First-principles data

Crystal  Symmetry  Case  Theory  Remark  Result
ferroelectric orthorhombic hafnium oxide  -  Kᵢ  DD-RSH-CAM  this charge state isn't settled  closest potassium–oxygen distance, charge state -4 2.22 angstrom; closest potassium–oxygen distance, charge state -5 2.22 angstrom
ordered Hf₀.₅Zr₀.₅O₂  P2₁  K_Zr, ordered alloy  DD-RSH-CAM  -  closest potassium–oxygen distance, charge state -3 2.30 angstrom; off-center displacement of K (charge state -3) 0.09 angstrom